First-principles data

Task: estimate the r²SCAN+rVV10 result for LiSiTe2 (space group P-1).
Answer: mean Li Bader volume 4.2 Å³, mean Si Bader volume 16.1 Å³ and mean Te Bader volume 44.8 Å³

Q: What does r²SCAN give for Zn$_{3}$La$_{5}$ (space group I4/mcm)?
A: The mean La Bader volume is 28.2 Å³ and the mean Zn Bader volume is 29.3 Å³.

Task: estimate the r²SCAN+rVV10 result for YRbS$_{2}$ (space group R$\bar{3}$m).
Answer: mean Rb Bader volume 27.1 Å³, mean Y Bader volume 14.6 Å³ and mean S Bader volume 33.1 Å³

Q: What does r²SCAN+U+rVV10 give for MnCdCs$_{2}$Br$_{6}$ (space group R$\bar{3}$m)?
A: The mean Cs Bader volume is 38.6 Å³, the mean Cd Bader volume is 16.4 Å³, the mean Mn Bader volume is 12.0 Å³ and the mean Br Bader volume is 36.7 Å³.

Q: What does r²SCAN+rVV10 give for HfCs$_{2}$BrCl$_{5}$ (space group I4mm)?
A: The mean Cs Bader volume is 36.2 Å³, the mean Hf Bader volume is 11.5 Å³, the mean Br Bader volume is 36.0 Å³ and the mean Cl Bader volume is 31.8 Å³.

Q: What does r²SCAN give for Al$_{5}$Ba$_{5}$Si (space group P$\bar{6}$m2)?
A: The mean Ba Bader volume is 30.7 Å³, the mean Al Bader volume is 27.6 Å³ and the mean Si Bader volume is 53.7 Å³.

Task: estimate the r²SCAN+rVV10 result for C$_{10}$H$_{6}$Br$_{6}$HgN$_{2}$ (space group C2/m).
Answer: mean Hg Bader volume 19.9 Å³, mean C Bader volume 10.1 Å³, mean N Bader volume 13.9 Å³, mean H Bader volume 5.8 Å³ and mean Br Bader volume 35.9 Å³

Q: What does r²SCAN give for Zn$_{6}$Ti$_{2}$Sc (space group P6/mmm)?
A: The mean Sc Bader volume is 11.4 Å³, the mean Ti Bader volume is 12.2 Å³ and the mean Zn Bader volume is 17.5 Å³.

Q: What does r²SCAN give for Au$_{2}$RhTa (space group Pmma)?
A: The mean Ta Bader volume is 13.1 Å³, the mean Rh Bader volume is 17.1 Å³ and the mean Au Bader volume is 18.4 Å³.

Task: estimate the r²SCAN result for Al$_{9}$Pt$_{2}$La (space group I4$_{1}$/amd).
Answer: mean La Bader volume 22.8 Å³, mean Pt Bader volume 34.4 Å³ and mean Al Bader volume 12.6 Å³

Q: What does r²SCAN give for In$_{2}$Ag$_{4}$MgCa (space group R$\bar{3}$m)?
A: The mean Ca Bader volume is 13.3 Å³, the mean Mg Bader volume is 6.4 Å³, the mean Ag Bader volume is 24.1 Å³ and the mean In Bader volume is 22.9 Å³.

Q: What does r²SCAN give for InPt$_{3}$Mg$_{2}$ (space group Cmmm)?
A: The mean Mg Bader volume is 5.2 Å³, the mean Pt Bader volume is 23.8 Å³ and the mean In Bader volume is 15.2 Å³.

Q: What does r²SCAN give for Rh$_{2}$YSi (space group Cmcm)?
A: The mean Y Bader volume is 14.9 Å³, the mean Rh Bader volume is 21.6 Å³ and the mean Si Bader volume is 12.0 Å³.

Task: estimate the r²SCAN result for ScMgSn3 (space group Pbcm).
Answer: mean Sc Bader volume 13.1 Å³, mean Mg Bader volume 7.3 Å³ and mean Sn Bader volume 32.6 Å³

Q: What does r²SCAN give for alpha-Sn$_{2}$P$_{2}$O$_{7}$?
A: The mean Sn Bader volume is 24.2 Å³, the mean P Bader volume is 2.8 Å³ and the mean O Bader volume is 16.6 Å³.

Q: What does r²SCAN give for Ru$_{5}$MoNb$_{6}$ (space group Immm)?
A: The mean Nb Bader volume is 13.5 Å³, the mean Mo Bader volume is 17.1 Å³ and the mean Ru Bader volume is 18.5 Å³.

Task: estimate the r²SCAN result for ZrAg$_{2}$F$_{8}$ (space group P$\bar{3}$m1).
Answer: mean Ag Bader volume 17.8 Å³, mean Zr Bader volume 9.9 Å³ and mean F Bader volume 15.0 Å³

Q: What does r²SCAN give for IrMnCaSi$_{2}$ (space group I$\bar{4}$m2)?
A: The mean Ca Bader volume is 12.6 Å³, the mean Mn Bader volume is 12.5 Å³, the mean Ir Bader volume is 24.2 Å³ and the mean Si Bader volume is 16.7 Å³.

Task: estimate the r²SCAN+rVV10 result for ZnY$_{2}$Se$_{4}$ (space group Fd$\bar{3}$m).
Answer: mean Y Bader volume 14.9 Å³, mean Zn Bader volume 15.4 Å³ and mean Se Bader volume 35.1 Å³

Q: What does r²SCAN give for RuSr$_{2}$BaO$_{6}$ (space group P2$_{1}$/c)?
A: The mean Ba Bader volume is 23.2 Å³, the mean Sr Bader volume is 17.1 Å³, the mean Ru Bader volume is 9.4 Å³ and the mean O Bader volume is 14.7 Å³.

Q: What does r²SCAN give for GaTi$_{2}$Hf (space group P4/mmm)?
A: The mean Hf Bader volume is 19.0 Å³, the mean Ti Bader volume is 14.0 Å³ and the mean Ga Bader volume is 23.0 Å³.

Task: estimate the r²SCAN+rVV10 result for CuS$_{2}$C$_{2}$N$_{2}$ (space group P$\bar{1}$).
Answer: mean Cu Bader volume 11.1 Å³, mean C Bader volume 10.0 Å³, mean N Bader volume 17.4 Å³ and mean S Bader volume 25.5 Å³

Q: What does r²SCAN+rVV10 give for In$_{2}$CaTe$_{4}$ (space group I422)?
A: The mean Ca Bader volume is 16.6 Å³, the mean In Bader volume is 21.2 Å³ and the mean Te Bader volume is 43.5 Å³.

Q: What does r²SCAN give for Au$_{5}$Ca$_{4}$Si$_{3}$ (space group Cm)?
A: The mean Ca Bader volume is 13.3 Å³, the mean Au Bader volume is 27.2 Å³ and the mean Si Bader volume is 19.4 Å³.

Task: estimate the r²SCAN+U result for K2PuNb3O12 (space group R-3m).
Answer: mean K Bader volume 24.2 Å³, mean Pu Bader volume 13.0 Å³, mean Nb Bader volume 8.9 Å³ and mean O Bader volume 16.2 Å³

Q: What does r²SCAN+rVV10 give for C$_{13}$H$_{16}$ClCuN$_{3}$O$_{3}$ (space group P$\bar{1}$)?
A: The mean N Bader volume is 12.5 Å³, the mean H Bader volume is 5.4 Å³, the mean Cu Bader volume is 10.8 Å³, the mean C Bader volume is 9.4 Å³, the mean O Bader volume is 17.2 Å³ and the mean Cl Bader volume is 30.9 Å³.

Q: What does r²SCAN give for Cu$_{3}$DyS$_{3}$ (space group R$\bar{3}$)?
A: The mean Dy Bader volume is 15.1 Å³, the mean Cu Bader volume is 12.7 Å³ and the mean S Bader volume is 22.8 Å³.

Task: estimate the r²SCAN+rVV10 result for Hg$_{3}$Tl$_{2}$Br$_{8}$ (space group C2/m).
Answer: mean Tl Bader volume 31.7 Å³, mean Hg Bader volume 24.6 Å³ and mean Br Bader volume 36.2 Å³

Q: What does r²SCAN give for BaSr2Y6O12 (space group P-6)?
A: The mean Ba Bader volume is 23.8 Å³, the mean Sr Bader volume is 16.3 Å³, the mean Y Bader volume is 12.5 Å³ and the mean O Bader volume is 15.3 Å³.

Task: estimate the r²SCAN+rVV10 result for Pd$_{2}$Mn$_{3}$Te$_{8}$ (space group C2/m).
Answer: mean Mn Bader volume 12.6 Å³, mean Pd Bader volume 18.1 Å³ and mean Te Bader volume 32.3 Å³

Task: estimate the r²SCAN result for LaMgPdCu (space group R3m).
Answer: mean La Bader volume 24.0 Å³, mean Mg Bader volume 7.6 Å³, mean Pd Bader volume 30.2 Å³ and mean Cu Bader volume 24.3 Å³

Task: estimate the r²SCAN result for Ca2Zn2Sn (space group Immm).
Answer: mean Ca Bader volume 15.7 Å³, mean Zn Bader volume 25.6 Å³ and mean Sn Bader volume 37.5 Å³